With r²SCAN shifted to the HSE06 gap, we obtain for HN2NaO6 [C2/c] a long-wavelength index of refraction of 1.59, a high-frequency dielectric constant of 2.52, an index of refraction n for 589 nm light of 1.61, an optical birefringence (λ → ∞) of 0.316, a birefringence at 589 nm of 0.336 and a V-number of 39.

With r²SCAN+rVV10 shifted to the HSE06 gap, we obtain for CISr [C2/m] a long-wavelength index of refraction of 1.90, a high-frequency dielectric constant of 3.59, an index of refraction n for 589 nm light of 1.95, an optical birefringence (λ → ∞) of 0.124, a birefringence at 589 nm of 0.140 and a V-number of 23.